Calculated properties

Formula & Symmetry & Method & Alloy formation enthalpy from the P21/c parent compounds SiS2 and SiSe2 [meV per atom] \\
\hline
SiSeS & P21 & SCAN+rVV10 & 5.485 \\